1. rhombohedral In7Te10 (space group R32, #155), Ti(In) defect (site 1 of 3), site fraction 1/14: HSE calculated energy gap between occupied and unoccupied states 1.356 eV, net spin magnetization integrated over the cell 1 μ_B, largest atomic spin magnetic moment 0.952 μ_B
2. Co7Pd (space group P-6m2), neutral Co vacancy (site 1 of 3), 24-atom cell: r²SCAN average displacement of first-nearest-neighbor atoms away from the defect site -0.019 angstrom, largest atomic shift in the host crystal 0.024 angstrom
3. hexagonal W3Ni2Al3 (space group P-62m, #189): HSE calculated E_gap 0.00 eV
4. monoclinic PdNi7Ge2Si6 (space group Pm, #6), Ge(Ni)^{0} defect (next to 2 Ni, 2 Pd and 6 Si), supercell size: 32 atoms, reference: pure elements: r2SCAN+rVV10 formation energy E_f 3.20 eV
5. Pt5Ni (space group Cmmm), (010) surface, 11.6 Å film: PBEsol+DMFT maximum long-time d-shell magnetic moment in the paramagnetic phase 0.500 μ_B, largest unscreened (instantaneous) d-shell local moment 1.059 μ_B, mass enhancement m*/m 1.375
6. stannite-type Cu2HgSnSe4, Pd(Cu) defect, site fraction 1/8: PET-OMat-S (machine-learned potential) substitution energy E_sub 0.52 eV
7. MgCd2SSe2 (space group Immm): HSE calculated E_gap 1.09 eV
8. In2Al2BAs5 (space group R3m), Pb substituting for In (site 2 of 2), 1 in 8: HSE calculated energy gap between occupied and unoccupied states 0.000 eV
9. trigonal V4Au2CN (space group P-3m1, #164), B(C) defect, site fraction 1/4: r2SCAN+rVV10 substitution energy E_sub 0.91 eV
10. rhombohedral AgGaTe2(11-20) surface (space group R3m, #160), 11.1-Å-thick slab: GGA-PBEsol IP 4.78 eV
11. rhombohedral La2TeH4 (space group R-3m, #166), P(Te) defect, x_P = 14.3%: rev-vdW-DF2+SOC net spin magnetization integrated over the cell 0.916 μ_B, largest atomic spin magnetic moment 0.191 μ_B, largest orbital moment magnitude on any atom 0.060 μ_B
12. trigonal RbLiSnBr6 (space group P312, #149): GGA-PBEsol ΔHf -1.25 eV per atom
13. monoclinic YAgSTe (space group C2/m, #12): r2SCAN0 calculated E_gap 3.11 eV
14. tetragonal HfTa5C6 (space group P4/mmm, #123), V(Ta)^{0} defect (site 1 of 3), calculated in a cell of 48 atoms: GGA-PBEsol DOS within ~0.4 eV of EF 0.280 states/eV per atom
15. monoclinic MnAg4Pt4 (space group Cm, #8): r²SCAN (remark: doubtful: it includes the strain energy of another functional's geometry) ΔHf -0.13 eV per atom
16. hexagonal TaW3N4 (space group P-6m2, #187), C(N) defect (next to 3 Ta and 3 W), site fraction 1/16: HSE (remark: doubtful: the cell isn't fully relaxed) DOS within ~0.4 eV of EF 0.233 states/eV per atom